Computed values

Calculations on an isolated slab with 6 metal-atom layers built from bulk P21/c Hf₀.₅Zr₀.₅O₂ in the (-111) orientation (Hf and Zr in alternate planes, bare, doped with 1 Ba for Hf and 1 O vacancy per 44 Å² cell, dopants in the middle layers) with r2SCAN+rVV10 (remark: not checked against measurements) yield a solution energy per Ba, taking up rock-salt BaO and giving off monoclinic HfO₂ of 1.937 eV per Ba and a magnitude of the dopant-induced change in the vacuum potential step across the slab of 0.27 eV.